Calculated properties

According to r2SCAN molecular dynamics, the recoil ejection of Cl from the surface of chlorinated monoclinic HfO2(-111), with 2.3 terminal Cl and 6.9 bridging Cl per nm² (kick along the outward normal to the Cl atom, which has 3 Cl-Hf bonds to the surface and lies 0.47 Å below the highest atom, 1.31 nm² cell at 0 K, one trajectory after a recoil of 5.999 eV) (remark: the fragment may still share charge with the slab where its flight was stopped) has a backward pull on the Cl atom 9.34 fs into the trajectory of 2.15 eV/Å, a backward pull on the Cl atom 19.93 fs into the trajectory of 2.17 eV/Å, a backward pull on the Cl atom 32.05 fs into the trajectory of 1.71 eV/Å, a backward pull on the Cl atom 43.55 fs into the trajectory of 1.33 eV/Å, a backward pull on the Cl atom 59.26 fs into the trajectory of 0.92 eV/Å and a backward pull on the Cl atom 76.92 fs into the trajectory of 0.56 eV/Å.
According to r2SCAN molecular dynamics, the recoil ejection of Cl from the surface of initially bare TiN(111), ending in Ti, then modified (N replaced by 3 Cl: 1.1 per nm²) (kick along the outward normal to the Cl atom, which has 3 Cl-Ti bonds to the surface and is outermost, 0.93 nm² cell at 0 K, one trajectory after a recoil of 5.44 eV) has a backward pull on the Cl atom 9.78 fs into the trajectory of 2.23 eV/Å, a backward pull on the Cl atom 21.14 fs into the trajectory of 2.16 eV/Å, a backward pull on the Cl atom 34.5 fs into the trajectory of 1.69 eV/Å, a backward pull on the Cl atom 47.62 fs into the trajectory of 1.26 eV/Å, a backward pull on the Cl atom 64.46 fs into the trajectory of 0.80 eV/Å and a backward pull on the Cl atom 86.91 fs into the trajectory of 0.35 eV/Å.